According to r²SCAN+rVV10, a single Ag adatom on 1.5%-biaxially-tensile-strained monolayer WSe2 has a shortest interatomic distance to Se at the equilibrium adsorption site (lowest in energy) of 2.87 Å, an elevation above the unadsorbed surface's outermost atom at the energetically lowest site of 2.14 Å, a Bader charge at the most stable site of 0.13 e and an absolute Hirshfeld spin moment of the adatom at its most stable site of 0.53 Bohr magnetons.